DFT results

monoclinic HfO2 (P21/c), La on Hf's site next to Ta on Hf's site, charge -1, spin 1/2, about C1 symmetry, nucleus: O with 1 Ta at 2.04 Å and 2 Hf at 2.08 to 2.13 Å, 2.04 Å from the atom with the most spin; HSE06; principal ¹⁷O hyperfine value (smallest in size): -3.07 MHz; principal ¹⁷O hyperfine value (middle in size): 6.26 MHz; principal ¹⁷O hyperfine value (largest in size): 8.29 MHz; core-polarization part of the isotropic ¹⁷O hyperfine coupling: 0.86 MHz
F substituting for one Ru atom at a depth of 0.3 Å in Ru(10-11), F relaxes off the site; RPBE on rescaled rev-vdW-DF2 geometries (remark: the same calculation in rev-vdW-DF2 missed its lab check on pure metals); substitution energy (F taken from gaseous HF minus ½ H2, Ru returned to solid Ru): 0.63 eV; segregation energy (from the like site 4.4 Å deep, negative if this site is favored): -4.06 eV